{"compound": "triclinic NaSO4 (001)", "space_group": "P-1", "system": "5.8 Å film", "method": "DFT-r2SCAN", "electron affinity χ [eV]": 2.98}
{"compound": "FrGaSSe", "space_group": "P-1", "system": "(100) surface, 11.1 Å film", "method": "DFT-PBEsol", "electron affinity χ [eV]": 2.88}
{"compound": "Ge2Si10H3", "system": "sheet, with F for the outermost H", "method": "DFT-HSE06", "electron affinity χ [eV]": 6.06}
{"compound": "α-TeO2", "space_group": "P41212", "system": "(101) surface, 12.2 Å film", "method": "WC", "electron affinity χ [eV]": 3.30}
{"compound": "CdInAsS", "space_group": "R3m", "system": "(11-20) surface, 12.7 Å film", "method": "EV93", "electron affinity χ [eV]": 3.66}
{"compound": "monoclinic In2Te3 (diindium tritelluride)", "space_group": "C2/m", "system": "sheet, 2 layers", "method": "rVV10", "electron affinity χ [eV]": 4.52}
{"compound": "InGaNAs", "space_group": "Cm", "system": "(010) surface, 7.4 Å film", "method": "r2SCAN+rVV10", "electron affinity χ [eV]": 4.46}
{"compound": "Mg2MnCl6", "system": "sheet", "method": "DFT-HSE06", "electron affinity χ [eV]": 2.90}
{"compound": "CdZn3S3Te", "space_group": "Cm", "system": "(010) surface, 9.9 Å film", "method": "DFT-HSE06", "electron affinity χ [eV]": 3.39}
{"compound": "tetragonal PrSF (100)", "space_group": "P4/nmm", "system": "5.8 Å film", "method": "HSEsol", "remark": "doubtful", "electron affinity χ [eV]": 3.21}
{"compound": "rhombohedral MgHg3Te4 (11-20)", "space_group": "R3m", "system": "6.9 Å film", "method": "DFT-r2SCAN", "electron affinity χ [eV]": 3.94}
{"compound": "trigonal KRhTe2 (10-10)", "space_group": "P-3m1", "system": "14.1 Å film", "method": "DFT-PBEsol", "electron affinity χ [eV]": 3.73}
{"compound": "RbAgC2", "space_group": "P4/mmm", "system": "(110) surface, 15.8 Å film", "method": "DFT-HSE06", "electron affinity χ [eV]": 2.10}
{"compound": "trigonal BaZn2Sb2 (11-20)", "space_group": "P-3m1", "system": "9.1 Å film", "method": "r2SCAN+D3(BJ)-ATM", "electron affinity χ [eV]": 2.70}
{"compound": "rhombohedral MgTiN2 (10-10)", "space_group": "R-3m", "system": "3.5 Å film", "method": "DFT-PBEsol", "electron affinity χ [eV]": 3.22}
{"compound": "trigonal Cd3S2Te (11-20)", "space_group": "P3m1", "system": "6.4 Å film", "method": "DFT-r2SCAN", "electron affinity χ [eV]": 3.87}
{"compound": "MgPb3S4", "space_group": "R-3m", "system": "(11-20) surface, 6.1 Å film", "method": "DFT-PBEsol", "electron affinity χ [eV]": 4.37}
{"compound": "Cd2ZnTe3", "space_group": "Cc", "system": "(010) surface, 6.7 Å film", "method": "DFT-HSE06", "electron affinity χ [eV]": 3.42}
{"compound": "TlHF2", "system": "(100) film, about 9 Å thick (on the ordered crystal's own axes)", "method": "DFT-HSE06", "electron affinity χ [eV]": 2.82}
{"compound": "monoclinic Cu2CdSiS3Se (010)", "space_group": "Cm", "system": "11.6 Å film", "method": "DFT-PBEsol", "electron affinity χ [eV]": 4.25}
{"compound": "Cu2HgGeSSe3", "space_group": "Cm", "system": "(010) surface, 16.1 Å film", "method": "DFT-PBEsol", "electron affinity χ [eV]": 4.94}
{"compound": "Rb2NaRhBr6", "system": "(10-10) film, about 13 Å thick (on the ordered crystal's own axes), with K for the outermost Rb", "method": "sX-LDA", "electron affinity χ [eV]": 3.75}
{"compound": "tetragonal AlN (aluminum nitride)", "space_group": "P4_2/mnm", "system": "(110)-oriented surface, 13.1 Å film", "method": "DFT-HSE06", "electron affinity χ [eV]": 2.84, "lab value": "AlN (wurtzite, P63mc): electron affinity 1.9 eV (298 K)"}
{"compound": "rhombohedral MgCd2ZnS4 (11-20)", "space_group": "R3m", "system": "10.0 Å film", "method": "DFT-HSE06", "electron affinity χ [eV]": 3.61}